Simulation summary

Ni18SiSb17 [P-62m] was studied in r²SCAN, where its shear elastic modulus equals 58 GPa and its modulus of elasticity equals 151 GPa.
Within r²SCAN+rVV10, ThLi6K2Te6 [R-3, rhombohedral] is found to have a shear elastic modulus of 18 GPa and a modulus of elasticity of 44 GPa.
Within r²SCAN, Ga5Ti2Ge [P-4m2, tetragonal] is found to have a shear elastic modulus of 85 GPa and a modulus of elasticity of 203 GPa.
Within r²SCAN, MnLaSb2 [P4/nmm, tetragonal] is found to have a shear elastic modulus of 40 GPa and a modulus of elasticity of 99 GPa.